First-principles data

Zr10AlSn5 (space group C2), middle pair by HSE -> density of states N(E) averaged over approximately E_F ± 0.4 eV 0.435 states/eV per atom
Sc2Rh4Pt2B (space group I4/mmm), Al substituting for B, 1 in 4 by r²SCAN -> density of states N(E) averaged over approximately E_F ± 0.4 eV 0.661 states/eV per atom
TaRu5Al4 (space group P-1), point defect Va_Ru (q = 0) (next to 6 Al, 6 Ru and 2 Ta), cell size N_atoms = 30 by r²SCAN -> density of states N(E) averaged over approximately E_F ± 0.4 eV 0.516 states/eV per atom
Ir3Si (space group I4/mcm) by r²SCAN+SOC -> density of states N(E) averaged over approximately E_F ± 0.4 eV 0.550 states/eV per atom
MnFe2Co8Ni (space group Cmm2) by HSE -> density of states N(E) averaged over approximately E_F ± 0.4 eV 0.354 states/eV per atom, DOS spin polarization near E_F -45.84 %, largest local spin magnetic moment μ_spin 3.651 μ_B
niobium monoxide (NbO) (space group Pm-3m), point defect Ba_Nb, sublattice concentration 1/12 by DFT-LDA -> density of states N(E) averaged over approximately E_F ± 0.4 eV 0.386 states/eV per atom
CrRh4CuGa2 (space group P4/mmm), point defect Ge_Ga (site 2 of 2), sublattice concentration 1/8 by GGA-PBEsol -> density of states N(E) averaged over approximately E_F ± 0.4 eV 0.618 states/eV per atom, total spin magnetic moment of the cell 0.048 μ_B, largest local spin magnetic moment μ_spin 2.382 μ_B, DOS spin polarization near E_F -1.89 %
La3RhAl3Sn2 (space group P31m), point defect Sb_Sn, sublattice concentration 1/6 by GGA-PBEsol -> density of states N(E) averaged over approximately E_F ± 0.4 eV 0.487 states/eV per atom
Ta4FeZn (space group P4/mcc), point defect Fe_Zn (q = 0), cell size N_atoms = 24 by HSE -> density of states N(E) averaged over approximately E_F ± 0.4 eV 0.742 states/eV per atom
CsCl-type ruthenium aluminide, point defect Nb_Ru, sublattice concentration 1/16 by r²SCAN -> density of states N(E) averaged over approximately E_F ± 0.4 eV 0.571 states/eV per atom
gamma-molybdenum monocarbide (space group P-6m2) by GGA-PBEsol -> density of states N(E) averaged over approximately E_F ± 0.4 eV 0.224 states/eV per atom, G_VRH 262.8 GPa, Hill-averaged Young's modulus 638.7 GPa, single-crystal elastic constant C11 665.0 GPa, single-crystal elastic constant C12 217.6 GPa, single-crystal elastic constant C13 178.8 GPa
Ta2Co5NiAl4 (space group I4/mmm) by GGA-PBEsol -> density of states N(E) averaged over approximately E_F ± 0.4 eV 0.612 states/eV per atom, ΔH_mix relative to TaCo3Al2 (P4/mmm) and TaNi3Al2 (P4/mmm) 0.211 meV per atom